Simulation summary

r2SCAN ΔSCF on r2SCAN+rVV10 geometries predicts that an N atom (bonded to N and O, and to Ru of the surface) of intact adsorbed N2O on adsorbate-free Ru (0001) facet (coverage = 0.99/nm2) (remark: at best metastable, as a reacted form is lower) has a N 1s core-level binding energy (CLBE, Fermi-level reference, aligned to one measured peak) of 399.06 eV.